DFT results

We ran r2SCAN+rVV10 on C22H24N6O12Zn2 (P-1, no. 2) and found that its Vzz at the Zn nucleus is -4.80 ×10²¹ V/m², its EFG asymmetry (Zn) is 0.11, its magnitude of the Zn quadrupole coupling constant is 14.2 MHz and its maximum zinc nuclear quadrupole resonance (NQR) frequency is 4.24 MHz.

When Ca2LaMn2O7 (I4/mmm) is calculated with r2SCAN+U, the number of electrons in occupied 5d states per La atom is 1.1, the lanthanum 5d band centre (filled states only, Fermi level at zero) is -4.56 eV, the number of electrons in occupied 4f states per La atom is 0.2, the lanthanum 4f band centre (filled states only, Fermi level at zero) is -3.53 eV, the number of electrons in occupied 3d states per Mn atom is 4.9 and the manganese 3d band centre (filled states only, Fermi level at zero) is -4.93 eV.

We ran r2SCAN+rVV10 on LiTl2YCl6 (P21/c) and found that its formation energy is -2.02 eV atom⁻¹.

When Rb2LiAgF6 (Fm-3m, no. 225) is calculated with r²SCAN, the average Bader charge of Rb is 0.91 e, the average Bader charge of Li is 0.93 e, the average Bader charge of Ag is 1.55 e and the average Bader charge of F is -0.71 e.

We ran HSE on Ag2BiZnF8 (P2/m, no. 10) and found that its calculated E_gap is 0.45 eV.

When YPdAgAu (F-43m) is calculated with r²SCAN, the number of electrons in occupied 5d states per Au atom is 9.6 and the gold 5d band centre (filled states only, Fermi level at zero) is -4.91 eV.

When YCo2Ga2B (P4/mmm, no. 123) is calculated with r²SCAN, the magnetic moment per atom is 0.28 μ_B/atom.

When Cs3LaI6 (P42/m, no. 84) is calculated with r2SCAN+rVV10, the energy above the hull (EAH) is 0.0 meV/atom, the cohesive energy per atom is 3.34 eV atom⁻¹, the theoretical density is 4.49 g/cm^3 and the energy of formation including the spin-orbit interaction is -1.793 eV atom⁻¹.

We ran r²SCAN on Sc3Pt4Sn4 (Immm, no. 71) and found that its avg. Bader vol. (Sc) is 12.4 Å³, its avg. Bader vol. (Pt) is 23.6 Å³ and its avg. Bader vol. (Sn) is 22.5 Å³.

When La2HfCo (Pnma) is calculated with r²SCAN, the N(EF) with SOC is 1.08 per eV per atom and the E_coh (SOC) is 4.49 eV atom⁻¹.

We ran HSE on Zr3Pt4Sb4 (I-42m, no. 121) and found that its calculated E_gap is 1.42 eV.

When Ba3Zn2Bi2Sb2 (C2/m, no. 12) is calculated with r2SCAN+rVV10, the CIELAB lightness L* is 72, the CIELAB red-green coordinate a* is -1, the colour coordinate b* is 0.00 and the C*ab is 1.

We ran r2SCAN shifted to the HSE06 gap + SOC on K2UO2Se2 (C2/m) and found that its calculated onset–gap separation (E_onset − E_gap) is 0.08 eV, its direct absorption edge (α = 10 μm⁻¹) is 2.31 eV, its coefficient of direct absorption for 589 nm light is 3.0 per μm and its maximum theoretical PV efficiency for a 0.5-micrometer-thick absorber (direct absorption only) is 20.9 %.

We ran r2SCAN+rVV10 on LiGa3I4 (I4/mmm, no. 139) and found that its electron DOS mass mde is 0.49 m0, its conduction band effective density of states Nc at room temperature is 8.6e+18 cm⁻³, its energy of the next conduction band above the lowest one is 0.09 eV, its hole effective mass is 0.22 m0, its effective hole mass for density of states calculations is 0.33 m0 and its effective density of states for holes at room temperature is 4.8e+18 cm⁻³.

We ran r²SCAN on Ta5W (Cmmm, no. 65) and found that its hyperbolic bandwidth is 0.00 eV and its mean ε2 over 800–2500 nm (interband only, no Drude term) is 27.

When o-MgB12C2 is calculated with r²SCAN, the calculated direct band gap is 2.60 eV.

We ran r2SCAN+U on FeTiTaO6 (P42nm, no. 102) and found that its K/μ is 2.09, its P-wave velocity VP is 7.60 km/s, its shear wave velocity is 4.11 km/s, its Debye-averaged speed of sound is 4.59 km/s, its Debye temperature TD is 616 K and its glass limit of κ_lat is 1.8 W/m-K.

When 155Gd Mössbauer spectroscopy of Gd3PuB24 (P4/mmm, no. 123) is calculated with r²SCAN, the site-averaged isomer shift δIS (rel. to SmPd3 source) is 0.91 mm/s.

We ran r2SCAN+rVV10 on FrYCuS3 (Cmcm, no. 63) and found that its Y 4d contribution to N(EF) in states per eV per Y atom is 0.043, its Cu 3d contribution to N(EF) in states per eV per Cu atom is 0.73 and its S 3p contribution to N(EF) in states per eV per S atom is 0.44.

We ran r2SCAN+U on Cu2V3W(PO4)6 (P1) and found that its theoretical density is 3.81 g/cm^3.

We ran r²SCAN on Sc4Pt2Cu3 (P-3m1, no. 164) and found that its C11 is 177 GPa, its C12 is 97.5 GPa, its C13 is 72.5 GPa, its C33 is 130 GPa, its C44 is 16.7 GPa and its C14 is -6.3 GPa.

When PaPu4O10 (I4/m, no. 87) is calculated with r²SCAN, the formation energy is -3.72 eV atom⁻¹.

We ran r²SCAN on Tb3Pt2Ga9 (Immm, no. 71) and found that its C11 is 180 GPa, its C12 is 60.4 GPa, its C13 is 65.8 GPa, its C22 is 147 GPa, its C23 is 62.5 GPa and its C33 is 205 GPa.

We ran r²SCAN on Zr5SbP2 (I4/mcm, no. 140) and found that its C11 is 259 GPa, its C12 is 71.3 GPa, its C13 is 84.4 GPa, its C33 is 236 GPa, its C44 is 87.3 GPa and its C66 is 83.0 GPa.

When Fe5Rh (Cmmm, no. 65) is calculated with r²SCAN, the worst-axis ρ0λ is 15.8 ×10⁻¹⁶ Ω m² and the charge-current spin polarization Pj is 52 %.

When MnH2C6O4S (C2/c, no. 15) is calculated with HSE, the calculated E_gap is 3.84 eV.

We ran r²SCAN on HfZr2Co2 (P4/mbm) and found that its absorption cross section per unit volume of a small sphere in water from 400 to 700 nm is 13 μm²/μm³ and its absorption cross section per unit volume of a small sphere in water from 700 to 1350 nm is 3.5 μm²/μm³.

We ran r²SCAN on LaPO4 (P21/c) and found that its energy separation between the two highest valence bands is 0.05 eV.

We ran r²SCAN on La7Rh4Pd (Cm, no. 8) and found that its La–Rh nearest-neighbor distance is 2.82 Å and its La–Pd nearest-neighbor distance is 2.96 Å.

We ran r²SCAN on Fe2Ni9Ir (P4/mmm, no. 123) and found that its Vzz at the Fe nucleus is -0.93 ×10²¹ V/m² and its EFG asymmetry (Fe) is 0.00.

When Pt2Ga (Pmma, no. 51) is calculated with r²SCAN, the imaginary part of the interband dielectric function at 3 eV is 16 and the imaginary part of the interband dielectric function at 5 eV is 8.1.

We ran r²SCAN on Y3Sn4 (Cmcm, no. 63) and found that its absorption cross section per unit volume of a small sphere in water from 400 to 700 nm is 13 μm²/μm³ and its absorption cross section per unit volume of a small sphere in water from 700 to 1350 nm is 4.6 μm²/μm³.